First-principles data

amorphous SiO2 surface with an OH density of 4.1 nm⁻², bis(2,4-dimethylpentadienyl)ruthenium adsorbed on a full inhibitor layer of acetic acid (bound by AcOH + OH* → C2H3O2* + H2O; 3.4 per nm²), 1.45 nm² slab cell, gas phase at 10 Pa / transition-state theory on r²SCAN+rVV10 (remark: not checked against measurements; one patch of a glass that a learned potential made; the slab has a lower form; with estimated vibrations) / lg θeq for molecular adsorption at 250 °C, with no reactions considered -8.4